At the PBE level, Cr2Fe2Ni (space group Fmm2, orthorhombic) shows a magnetic moment of 0.90 μB/atom.

According to PBE+U, LiFeP2O7 (space group P21, monoclinic) has a magnetic moment of 0.45 μB/atom.

According to r²SCAN+rVV10, cubic PbVO3 (remark: doubtful) has a magnetic moment of 0.20 μB/atom.

According to PBEsol, CoZnTe2 (space group R3m, rhombohedral) (uniaxial [1-100] strain of -3%) has a magnetic moment of 0.37 μB/atom.

According to PBE, a sheet of BiVTe3 has a magnetic moment of 0.40 μB/atom.

At the PBE+U level, AlCrO3 (space group R3c, rhombohedral) shows a magnetic moment of 0.60 μB/atom.

According to r2SCAN, ErCd (space group Pm-3m, cubic) has a magnetic moment of 1.42 μB/atom.

At the r2SCAN level, SrMn3Cr4O12 (space group Im-3, cubic) shows a magnetic moment of 1.15 μB/atom.

According to PBE+U, EuSr3Ti4O12 (space group P4/mmm, tetragonal) has a magnetic moment of 0.35 μB/atom.

According to PBEsol, CaCo2PAs (space group I4mm, tetragonal) has a magnetic moment of 0.22 μB/atom.

According to revPBE, Fe3Ni3C2 (space group C2, monoclinic) has a magnetic moment of 0.78 μB/atom.

At the PBE+U level, Sr4CaMn5O15 (space group P2/m, monoclinic) shows a magnetic moment of 0.15 μB/atom.

At the PBE level, Cu2ZnSnO4 (space group P-3m1, trigonal) (-0.8% biaxial strain parallel to (0001)) (remark: doubtful: the smearing may have much effect on the result) shows a magnetic moment of 0.00 μB/atom.

According to PBE, TbAs (space group I4/mmm) has a magnetic moment of 0.00 μB/atom.

At the LDA level, TiVO4 (space group I-4m2) (-1% biaxial strain in the (110) plane) shows a magnetic moment of 0.15 μB/atom.

According to PBEsol, CuZr (space group Pm-3m, cubic) has a magnetic moment of 0.00 μB/atom.